Simulation summary

Within DFT (PBEsol), InGa3S4Te2 [P1] is found to have an average volume per atom of 26.1 Å³/atom.

ordered Mg₀.₂Zn₀.₈O [I4/mmm, tetragonal] was studied in rigid-ion Morse (force field), where its average volume per atom equals 9.1 Å³/atom.

Within WC, Cs₂LiAlCl₆ (cesium lithium aluminum chloride) [Fm3̄m, cubic] (at 1.5 GPa) is found to have an average volume per atom of 23.7 Å³/atom.

Au2AgGa [I4/mmm] was studied in DFT (PBEsol), where its average volume per atom equals 16.6 Å³/atom.

Within rVV10, NbMo2Se2Te4 [P-6m2] is found to have an average volume per atom of 25.9 Å³/atom.

ordered Si₀.₅Ge₀.₅ [R3̄m, rhombohedral] (-0.75% (0001) biaxial strain) was studied in WC, where its average volume per atom equals 21.2 Å³/atom.

Within DFT-LDA, BaAuIn intermetallic [P6̄m2, hexagonal] is found to have an average volume per atom of 28.9 Å³/atom.

Within DFT-LDA, ordered Ge₀.₂₅Si₀.₇₅ [P2/m, monoclinic] (-1.5% (010) biaxial strain) is found to have an average volume per atom of 19.9 Å³/atom.